r2SCAN+SOC predicts that mobile holes (h⁺) in cubic Ba2PdHfO6 (Fm-3m, #225) (remark: The undoped crystal's own electrons and holes change the coefficient by 10 μV/K or more up to 10¹⁸ per cm³ at 900 K, and the second set's often at heavier doping and lower temperature too. Those values hang on the gap, and on giving electrons and holes the same relaxation time. r2SCAN usually makes a gap too narrow. HSE06 gives these bands a gap of 2.85 eV) has a thermoelectric power (TEP) at room temperature with doping of 1e+18 per cubic centimetre of 738 uV/K, a thermoelectric power (TEP) at room temperature with doping of 1e+19 per cubic centimetre of 540 uV/K, a thermoelectric power (TEP) at room temperature with doping of 1e+20 per cubic centimetre of 344 uV/K and a thermoelectric power (TEP) at room temperature with doping of 1e+21 per cubic centimetre of 168 uV/K.